Calculated properties

When La5P4Sb (Immm) is calculated with r2SCAN meta-GGA, the enthalpy of formation is -1.7 eV per atom. We ran DFT-LDA on CrTiNbN3 (I4mm) (remark: not the ground state) and found that its enthalpy of formation is -1.4 eV per atom. We ran TM on PdFe3Mn4 (Fmmm) (remark: doubtful: it includes the strain energy of another functional's geometry) and found that its enthalpy of formation is 0.2 eV per atom. When RhTeBr (P3m1) is calculated with vdW-DF, the enthalpy of formation is -0.6 eV per atom.